Calculated properties

Ta2O5 (space group Cmmm); HSE06@PBE; calculated band gap 4.0 eV; vs experimental value: Ta2O5 (phase not stated): band gap = 3.9 eV
ordered InGa0.5Al0.5O3 (space group R3); HSE03; calculated band gap 3.5 eV
MnFeNi4Pt2 (space group P-4m2); DFT (r2SCAN); calculated band gap 0.0 eV
SiCO4 (space group C2221); PBE0@PBE; calculated band gap 9.1 eV
Hf3Sn3N8 (space group P-6); DFT (r2SCAN); calculated band gap 1.6 eV
KNbSe3 (space group R3m), at p = 1.5 GPa; revPBE (remark: doubtful: the gap is so narrow that the bands may be crossed or inverted); calculated band gap 0.1 eV
ordered In0.5Ga0.5AlO3 (space group R3); mBJ; calculated band gap 4.8 eV
nitratine (NaNO3), +1% uniaxial strain parallel to [11-20]; MS2; calculated band gap 3.6 eV
Cs2Zn3N2Se (space group P6/mmm); HSE06@PBE; calculated band gap 1.0 eV
ScSbSeTe2, free-standing 2D crystal; HSEsol; calculated band gap 1.2 eV
ZrSSe (space group P3m1); PBE0@PBE; calculated band gap 1.9 eV; vs experimental value: ZrSSe (P-3m1): band gap = 1.46 eV (single crystal, n-type, approximate)
Y2Sc5GaN8 (space group P4/mmm); HSE06+D3(BJ)-ATM; calculated band gap 1.1 eV
MnGeO2 (space group C2/m); rev-vdW-DF2; calculated band gap 0.0 eV
SrAuSi3 (space group I4mm), biaxial ε_∥ = +2.25%, (001) plane; DFT (PBEsol); calculated band gap 0.0 eV; vs experimental value: unstrained SrAuSi3 (BaNiSn3 type, I4mm): band gap = 0 eV (a metal, no gap)
ordered Mg0.5Hg1.5GeSe4 (space group C2), biaxial ε_∥ = +1.6%, (001) plane; hybrid DFT (HSE06); calculated band gap 1.3 eV
Al3Sb2As (space group P3m1); HSEsol; calculated band gap 1.1 eV